r²SCAN+rVV10 gives LuWN3 (Pna21) a V/N of 12 Å³/atom.